DFT results

the aqueous equilibrium [Ag(H2O)5]⁺ + NH2OH ⇌ [Ag(NH2OH)(H2O)3]⁺ + 2 H2O, ligand, in any protonation state: hydroxylamine
functional: ωB97M-V/SMD//B3LYP-D4 with no outer waters
remark: this method missed its lab check; the method's mean absolute error on like measurements is 8.1 log units; a structure keeps a stray imaginary mode
decadic logarithm of the complexation constant at 25 °C: 4.7
standard Gibbs free energy change for the reaction at 25 °C: -27.0 kJ mol⁻¹

replacement of H$_2$O in [NiF$_2$(H$_2$O)$_4$] by F⁻ to form [NiF$_3$(H$_2$O)$_3$]⁻ in aqueous solution
functional: PBE0-D3(BJ)/SMD//B3LYP-D4 with 12 explicit outer waters
remark: the same calculation in ωB97M-V/SMD missed its lab check; the method's mean absolute error on like measurements is 2.2 log units
decadic logarithm of the complexation constant at 25 °C: -1.6

reaction [In(H$_2$O)$_6$]³⁺ + C$_5$H$_{10}$NO$_2$S⁻ ⇌ [In(C$_5$H$_{10}$NO$_2$S)(H$_2$O)$_4$]²⁺ + 2 H$_2$O in aqueous solution, ligand, in any protonation state: L-methioninate
functional: PBE0-D3(BJ)/SMD//B3LYP-D4 with no outer waters
remark: the same calculation in ωB97M-V/SMD missed its lab check; the method's mean absolute error on like measurements is 8.8 log units
decadic logarithm of the complexation constant at 25 °C: 19.7

aqueous-phase complex formation step [IrCl₂(H₂O)₄]⁺ + Cl⁻ ⇄ [IrCl₃(H₂O)₃] + H₂O
functional: ωB97M-V/C-PCM//B3LYP-D4 with no outer waters
remark: the same calculation in ωB97M-V/SMD missed its lab check
decadic logarithm of the complexation constant at 25 °C: 11.9

[Cr(NH$_3$)$_5$(H$_2$O)]³⁺(aq) + NH$_3$(aq) ⇌ [Cr(NH$_3$)$_6$]³⁺(aq) + H$_2$O
functional: PBE0-D3(BJ)/SMD//B3LYP-D4 with no outer waters
remark: the same calculation in ωB97M-V/SMD missed its lab check; the method's mean absolute error on like measurements is 8.8 log units
decadic logarithm of the complexation constant at 25 °C: 5.5

reaction of [Cu(H$_2$O)$_6$]²⁺ with C$_2$H$_6$O$_7$P$_2$²⁻ in water to give [Cu(C$_2$H$_6$O$_7$P$_2$)(H$_2$O)$_3$] and 3 H$_2$O, ligand, in any protonation state: 1-hydroxyethane-1,1-diphosphonate
functional: PBE0-D3(BJ)/SMD//B3LYP-D4 with 12 explicit outer waters
remark: the same calculation in ωB97M-V/SMD missed its lab check; the method's mean absolute error on like measurements is 2.2 log units
decadic logarithm of the complexation constant at 25 °C: 10.7

[Ti(H$_2$O)$_6$]³⁺(aq) + NH$_3$(aq) ⇌ [Ti(NH$_3$)(H$_2$O)$_5$]³⁺(aq) + H$_2$O
functional: ωB97M-V/C-PCM//B3LYP-D4 with no outer waters
remark: the same calculation in ωB97M-V/SMD missed its lab check
decadic logarithm of the complexation constant at 25 °C: 5.4

stepwise complex formation [SnCl$_5$(H$_2$O)]⁻ + Cl⁻ ⇌ [SnCl$_6$]²⁻ + H$_2$O in water
functional: ωB97M-V/SMD//B3LYP-D4 with no outer waters
remark: this method missed its lab check; the method's mean absolute error on like measurements is 8.1 log units
decadic logarithm of the complexation constant at 25 °C: 5.2
standard Gibbs free energy change for the reaction at 25 °C: -29.6 kJ mol⁻¹

the aqueous equilibrium [PtCl5(H2O)]⁻ + Cl⁻ ⇌ [PtCl6]²⁻ + H2O
functional: ωB97M-V/SMD//B3LYP-D4 with 12 explicit outer waters
remark: this method missed its lab check; the method's mean absolute error on like measurements is 1.8 log units
decadic logarithm of the complexation constant at 25 °C: 0.4
standard Gibbs free energy change for the reaction at 25 °C: -2.1 kJ mol⁻¹

reaction [Cu(C$_3$H$_4$N$_2$)(H$_2$O)$_4$]²⁺ + C$_3$H$_4$N$_2$ ⇌ [Cu(C$_3$H$_4$N$_2$)$_2$(H$_2$O)$_4$]²⁺ in aqueous solution, ligand, in any protonation state: imidazole
functional: ωB97M-V/SMD//B3LYP-D4 with no outer waters
remark: this method missed its lab check; the method's mean absolute error on like measurements is 8.1 log units
decadic logarithm of the complexation constant at 25 °C: 5.6
standard Gibbs free energy change for the reaction at 25 °C: -32.0 kJ mol⁻¹

aqueous complexation reaction [VOCl(H$_2$O)$_4$]⁺ + Cl⁻ = [VOCl$_2$(H$_2$O)$_3$]⁰ + H$_2$O
functional: LC-ωPBE-D3(BJ)/SMD//B3LYP-D4 with no outer waters
remark: the same calculation in ωB97M-V/SMD missed its lab check; the method's mean absolute error on like measurements is 8.8 log units
decadic logarithm of the complexation constant at 25 °C: 8.3

Sn(H$_2$O)$_5$²⁺ + Cl⁻ = SnCl(H$_2$O)$_3$⁺ + 2 H$_2$O (aqueous)
functional: DLPNO-CCSD(T)/CBS//B3LYP-D4 plus ωB97M-V/SMD solvation with no outer waters
remark: the same calculation in ωB97M-V/SMD missed its lab check; the method's mean absolute error on like measurements is 9.5 log units
decadic logarithm of the complexation constant at 25 °C: 15.7

reaction [Ni(HO$_2$)(H$_2$O)$_5$]⁺ + HO$_2$⁻ ⇌ [Ni(HO$_2$)$_2$(H$_2$O)$_4$] + H$_2$O in water, ligand, in any protonation state: peroxide
functional: r2SCAN-D4/SMD//B3LYP-D4 with no outer waters
remark: the same calculation in ωB97M-V/SMD missed its lab check; the method's mean absolute error on like measurements is 8.8 log units
decadic logarithm of the complexation constant at 25 °C: 9.0

reaction of [Cd(H$_2$O)$_7$]²⁺ with C$_6$H$_4$O$_2$²⁻ in water to give [Cd(C$_6$H$_4$O$_2$)(H$_2$O)$_3$] and 4 H$_2$O, ligand, in any protonation state: catecholate
functional: DLPNO-CCSD(T)/CBS//B3LYP-D4 plus ωB97M-V/SMD solvation with no outer waters
remark: the same calculation in ωB97M-V/SMD missed its lab check; the method's mean absolute error on like measurements is 9.5 log units
decadic logarithm of the complexation constant at 25 °C: 24.5

[Ga(H$_2$O)$_6$]³⁺(aq) + C$_7$H$_6$N$_2$(aq) ⇌ [Ga(C$_7$H$_6$N$_2$)(H$_2$O)$_5$]³⁺(aq) + H$_2$O, ligand, in any protonation state: benzimidazole
functional: LC-ωPBE-D3(BJ)/SMD//B3LYP-D4 with no outer waters
remark: the same calculation in ωB97M-V/SMD missed its lab check; the method's mean absolute error on like measurements is 8.8 log units
decadic logarithm of the complexation constant at 25 °C: 6.6

formation of [Cd(C$_3$H$_4$N$_2$)(H$_2$O)$_5$]²⁺ from [Cd(H$_2$O)$_7$]²⁺ and C$_3$H$_4$N$_2$ with release of 2 H$_2$O in aqueous solution, ligand, in any protonation state: imidazole
functional: ωB97M-V/SMD//B3LYP-D4 with no outer waters
remark: this method missed its lab check; the method's mean absolute error on like measurements is 8.1 log units
decadic logarithm of the complexation constant at 25 °C: 4.7
standard Gibbs free energy change for the reaction at 25 °C: -27.0 kJ mol⁻¹

[Ga(H$_2$O)$_6$]³⁺(aq) + C$_3$H$_4$N$_2$(aq) ⇌ [Ga(C$_3$H$_4$N$_2$)(H$_2$O)$_5$]³⁺(aq) + H$_2$O, ligand, in any protonation state: pyrazole
functional: ωB97M-V/C-PCM//B3LYP-D4 with no outer waters
remark: the same calculation in ωB97M-V/SMD missed its lab check
decadic logarithm of the complexation constant at 25 °C: 6.3